First-principles data

* Ru5Co3Ge2Si6 in P4mm, #99, Ni_Si center (site 4 of 6), 16.7% Ni: hybrid DFT (HSE06) (remark: doubtful) total spin moment per cell 5.305 μB
* ferrous pyrophosphate (Fe2P2O7) in P21/c, #14, Cu_i⁰ center, 44-atom cell: TASK total spin moment per cell 31 μB, maximum local spin moment 3.756 μB
* CdZnSSe in P-4m2, #115, Cu_Zn center (next to 4 S), 1 in 8: DFT (r2SCAN) total spin moment per cell 0.998 μB, maximum local spin moment 0.386 μB
* FrRbMnF6 in F-43m, neutral Rb-on-Fr antisite, 36-atom cell: HLE17 total spin moment per cell 11.97 μB, maximum local spin moment 2.944 μB
* MgVO2 in I41/amd, #141, Mo_V center, 1 in 8: DFT (r2SCAN) total spin moment per cell 1 μB, maximum local spin moment 2.310 μB
* ScGa4Al3N8 in Cm, #8, Zn_Ga center (site 4 of 4), 1 in 8: DFT (r2SCAN) (remark: doubtful) total spin moment per cell 0.125 μB, maximum local spin moment 0.042 μB
* NaSr2LaS4 in P2/m, #10, Na_La⁰ center, 32-atom cell: r²SCAN+rVV10 (remark: doubtful: the moment doesn't fit the electron count, so bands are partly filled on this k-mesh) total spin moment per cell 1.678 μB, maximum local spin moment 0.292 μB
* Hf3ZrS5Te3 in Pm, #6, V_Te⁰ center (next to 1 Hf and 2 Zr), 24-atom cell: rVV10 (remark: doubtful: the moment doesn't fit the electron count, so bands are partly filled on this k-mesh) total spin moment per cell 0.782 μB, maximum local spin moment 0.092 μB